Simulation summary

With r2SCAN meta-GGA, we obtain for Cu impurity at the (11-22) symmetric tilt boundary with [1-100] tilt axis in hexagonal close-packed Ru (substituting on the most compressed Ru site, one solute atom per 0.95 nm²) (remark: this method missed its lab check) a segregation energy from a substitutional site in bulk Ru (negative if bound) of -0.19 eV.